DFT results

Crystal, System, Functional, Remark, C_Q(⁷¹Ga) [MHz], Asymmetry parameter η of the electric field gradient tensor
low-density amorphous InGaZnO4 (5.24 g/cm³), "Ga atom (with a share of the trapped electrons; neighbours O at 1.84, 1.84 and 2.00 Å; nearest metal Ga at 2.42 Å; 3.32 Å from the defect) at interstitial H (charge -1; as a hydroxyl; nearest metals Zn at 2.5 Å, Ga at 2.7 Å, In at 2.9 Å, Ga at 3.3 Å and Ga at 3.6 Å)", HSE06 on r2SCAN geometries, "such values missed their lab check; a learned potential made the glass; metals trap two of the electrons, and in HSE06 such forms are almost never as stable as charge +1; includes a lasting rearrangement of the glass", 26.8, 0.35